Q: What does r²SCAN ΔSCF give for a metal with a share of the trapped electrons at an O vacancy holding one H (charge -1; with two electrons trapped on metals) in Ga$_2$O$_3$ in the amorphous phase (remark: not checked against measurements; a learned potential made the glass; some sites aren't minima in HSE06; some sites include a lasting rearrangement of the glass)?
A: The site-to-site variation (1σ) in the Ga 2p core-level shift across the 52 sites where the atom in question is Ga is 0.30 eV.

Task: estimate the HSE06 ΔSCF on r²SCAN geometries result for the nearest metal to an H on metal at an O vacancy holding one H (charge -1; with two electrons trapped on metals) in a-InGaZnO$_4$ (cooling rate 3 K/ps) (remark: not checked against measurements; a learned potential made the glass; most sites may ionize in a larger cell; some sites include a lasting rearrangement of the glass; most sites are probably less stable than at charge +1).
Answer: site-to-site variation (1σ) in the Ga 2p core-level shift across the 7 sites where the atom in question is Ga 0.31 eV

Task: estimate the HSE06 ΔSCF on r²SCAN geometries result for the metal atom (of those within 4 Å) whose 1s level changes most at interstitial H (charge +1) in a-Ga-Zn-O (cation ratio Ga:Zn = 1:5) (remark: not checked against measurements; a learned potential made the glass; some sites include a lasting rearrangement of the glass).
Answer: site-to-site variation (1σ) in the Ga 2p core-level shift across the 6 sites where the atom in question is Ga 0.36 eV and site-to-site variation (1σ) in the Zn 2p core-level shift across the 22 sites where the atom in question is Zn 0.40 eV

Q: What does r²SCAN ΔSCF give for a metal with a share of the trapped electrons at an O vacancy holding one H (charge -1; with two electrons trapped on metals) in amorphous In-Ga-Zn oxide (In:Ga:Zn = 5:1:6) (remark: not checked against measurements; a learned potential made the glass; most sites may ionize in a larger cell; most sites are probably less stable than at charge +1)?
A: The site-to-site variation (1σ) in the Ga 2p core-level shift across the 5 sites where the atom in question is Ga is 0.26 eV and the site-to-site variation (1σ) in the Zn 2p core-level shift across the 11 sites where the atom in question is Zn is 0.22 eV.